First-principles data

[harmonic transition-state theory on RPBE//rev-vdW-DF2] C2H5* → CH3* + CH2* on Rh(211): log10 of the forward rate constant in s⁻¹ at 200 °C = 2.6, log10 of the forward rate constant in s⁻¹ at 300 °C = 4.4, log10 of the forward rate constant in s⁻¹ at 400 °C = 5.7, log10 kb (s⁻¹ per site, unit coverages) at 300 °C = 3.5
[harmonic transition-state theory on RPBE//rev-vdW-DF2] decomposition of surface-bound MoO2 to surface-bound MoO and oxygen adatom on Mo(321): log10 of the forward rate constant in s⁻¹ at 200 °C = 3.7, log10 of the forward rate constant in s⁻¹ at 300 °C = 5.4, log10 of the forward rate constant in s⁻¹ at 400 °C = 6.6, log10 kb (s⁻¹ per site, unit coverages) at 300 °C = 5.3
[harmonic transition-state theory on optB88-vdW//rev-vdW-DF2] dissociation of adsorbed CH2C(CH)NCH into CHC(CH)NCH* and H* on Si-terminated CoSi2(111) (remark: the same calculation in rev-vdW-DF2 missed its lab check on barriers): log10 of the forward rate constant in s⁻¹ at 200 °C = 4.2, log10 of the forward rate constant in s⁻¹ at 300 °C = 5.8, log10 of the forward rate constant in s⁻¹ at 400 °C = 6.9, log10 kb (s⁻¹ per site, unit coverages) at 300 °C = 8.4
[harmonic transition-state theory on optB88-vdW//rev-vdW-DF2] surface reaction AlHCl2_ads → AlHCl_ads + Cl_ads on IrAl(110), Al/Ir termination (remark: the same calculation in rev-vdW-DF2 missed its lab check on barriers; a bond is so stretched that an adsorbate may be little more than its pieces): log10 of the forward rate constant in s⁻¹ at 200 °C = 8.5, log10 of the forward rate constant in s⁻¹ at 300 °C = 9.2, log10 of the forward rate constant in s⁻¹ at 400 °C = 9.7, log10 kb (s⁻¹ per site, unit coverages) at 300 °C = 11.7